Computed values

| compound | system | theory | remark | segregation energy from substitutional solution in bulk molybdenum (negative when the solute is bound) [eV] |
|---|---|---|---|---|
| Ga at the Σ9 (114)[1-10] symmetric tilt grain boundary in bcc Mo | substituting for Mo 1.3 Å from the boundary plane, one solute atom per 0.84 nm² | r²SCAN | this method missed its lab check | -0.32 |
| Y at the coincidence-site interface joining Mo(110) to TiN(001) | solute on an Mo site 3.2 Å from the interface, one per 0.84 nm², 12:10 cell match, 26.2° rotation, TiN strain -1.9% and -4.1% | r²SCAN | not checked against measurements; an idealized interface, with no sites tried inside the TiN | -1.47 |
| interfacial V in the Mo(110)/Si3N4(0001) coincidence interface (beta polymorph of Si3N4) | substituting on the most compressed Mo site, one solute atom per 1.05 nm², matched at 15:2 surface cells, rotated by 19.5°, Si3N4 strained by 3.6% and 1.5% | r²SCAN | not checked against measurements; an idealized interface, with no sites tried inside the Si3N4 | -0.27 |